When the gas-phase abstraction ZrF4 + CH3 → ZrF3 + CH3F is calculated with ωB97M-V//ωB97X-D3(BJ), the Eckart tunneling factor at the highest transition state (100 °C) is 2.1, the Eckart tunneling factor at the highest transition state (200 °C) is 1.6, the Eckart tunneling factor at the highest transition state (300 °C) is 1.4 and the Eckart tunneling factor at the highest transition state (400 °C) is 1.3.

When the gas-phase ligand exchange Pt(acac)2 + SiH2Cl2 → Pt(acac)Cl + SiH2ClOC(CH3)(CHC(CH3)(O)) (acac: acetylacetonate) is calculated with ωB97M-V//ωB97X-D3(BJ), the Eckart tunneling factor at the highest transition state (100 °C) is 1, the Eckart tunneling factor at the highest transition state (200 °C) is 1, the Eckart tunneling factor at the highest transition state (300 °C) is 1 and the Eckart tunneling factor at the highest transition state (400 °C) is 1.

We ran ωB97M-V//ωB97X-D3(BJ) on BCl₃ + N₂H₄ → BCl₂NHNH₂ + HCl (gas-phase protonolysis) and found that its Eckart tunneling factor at the highest transition state (100 °C) is 1.3, its Eckart tunneling factor at the highest transition state (200 °C) is 1.2, its Eckart tunneling factor at the highest transition state (300 °C) is 1.1 and its Eckart tunneling factor at the highest transition state (400 °C) is 1.1.

When the gas-phase reaction MoCl5 + Si(OH)(CH3)(OSiH3)2 → Mo(OSi(CH3)(OSiH3)2)Cl4 + HCl (second reactant: a molecular model of a silanol beside a methyl; surface modeled: a low-k organosilicate) is calculated with ωB97M-V//ωB97X-D3(BJ), the Eckart tunneling factor at the highest transition state (100 °C) is 1, the Eckart tunneling factor at the highest transition state (200 °C) is 1, the Eckart tunneling factor at the highest transition state (300 °C) is 1 and the Eckart tunneling factor at the highest transition state (400 °C) is 1.

We ran ωB97M-V//ωB97X-D3(BJ) on the gas-phase ligand exchange ZrF4 + SiH2Cl2 → ZrClF3 + SiH2ClF and found that its Eckart tunneling factor at the highest transition state (100 °C) is 1, its Eckart tunneling factor at the highest transition state (200 °C) is 1, its Eckart tunneling factor at the highest transition state (300 °C) is 1 and its Eckart tunneling factor at the highest transition state (400 °C) is 1.

We ran ωB97M-V//ωB97X-D3(BJ) on the vapor-phase ligand metathesis of Rh(CH₂CHCH₂)(CO)₂ with BH₃ giving RhH(CO)₂ and BH₂CH₂CHCH₂ and found that its Eckart tunneling factor at the highest transition state (100 °C) is 1, its Eckart tunneling factor at the highest transition state (200 °C) is 1, its Eckart tunneling factor at the highest transition state (300 °C) is 1 and its Eckart tunneling factor at the highest transition state (400 °C) is 1.

When the abstraction reaction RuCl₄ + H → RuCl₃ + HCl in the gas phase is calculated with ωB97M-V//ωB97X-D3(BJ), the Eckart tunneling factor at the highest transition state (100 °C, quartet path) is 1, the Eckart tunneling factor at the highest transition state (200 °C, quartet path) is 1, the Eckart tunneling factor at the highest transition state (300 °C, quartet path) is 1 and the Eckart tunneling factor at the highest transition state (400 °C, quartet path) is 1.

We ran ωB97M-V//ωB97X-D3(BJ) on the gas-phase protolysis TiF4 + HN(CH3)2 → Ti(N(CH3)2)F3 + HF and found that its Eckart tunneling factor at the highest transition state (100 °C) is 1, its Eckart tunneling factor at the highest transition state (200 °C) is 1, its Eckart tunneling factor at the highest transition state (300 °C) is 1 and its Eckart tunneling factor at the highest transition state (400 °C) is 1.

When the gas-phase reaction Ru(C6H6) + C6H5OH → RuH(OC6H5)(C6H6) (second reactant: a molecular model of a phenolic hydroxyl; surface modeled: an oxidised carbon mask, or a resist) is calculated with ωB97M-V//ωB97X-D3(BJ) (ωB97X-V for some structures) (remark: another of the model's groups binds in the highest saddle, which may lie too low), the Eckart tunneling factor at the highest transition state (100 °C, singlet path) is 1, the Eckart tunneling factor at the highest transition state (200 °C, singlet path) is 1, the Eckart tunneling factor at the highest transition state (300 °C, singlet path) is 1 and the Eckart tunneling factor at the highest transition state (400 °C, singlet path) is 1.

We ran ωB97M-V//ωB97X-D3(BJ) on the vapor-phase ligand metathesis of PtCl₂(CO)₂ with SiH(CH₃)₃ giving PtHCl(CO)₂ and SiCl(CH₃)₃ and found that its Eckart tunneling factor at the highest transition state (100 °C) is 1, its Eckart tunneling factor at the highest transition state (200 °C) is 1, its Eckart tunneling factor at the highest transition state (300 °C) is 1 and its Eckart tunneling factor at the highest transition state (400 °C) is 1.

We ran ωB97M-V//ωB97X-D3(BJ) on the gas-phase ligand exchange Cu(acac)2 + SiH2Cl2 → Cu(acac)Cl + SiH2ClOC(CH3)(CHC(CH3)(O)) (acac: acetylacetonate) and found that its Eckart tunneling factor at the highest transition state (100 °C) is 1, its Eckart tunneling factor at the highest transition state (200 °C) is 1, its Eckart tunneling factor at the highest transition state (300 °C) is 1 and its Eckart tunneling factor at the highest transition state (400 °C) is 1.

When the gas-phase reaction CoCp(CO)2 + SiH(NH2)3 → CoH(CO)2 + Si(NH2)3(cyclo[CHCHCHCHCH]) (second reactant: a molecular model of a hydride on nitride; surface modeled: silicon nitride) is calculated with ωB97M-V//ωB97X-D3(BJ) (remark: another of the model's groups binds in the highest saddle, which may lie too low), the Eckart tunneling factor at the highest transition state (100 °C, triplet path) is 1, the Eckart tunneling factor at the highest transition state (200 °C, triplet path) is 1, the Eckart tunneling factor at the highest transition state (300 °C, triplet path) is 1 and the Eckart tunneling factor at the highest transition state (400 °C, triplet path) is 1.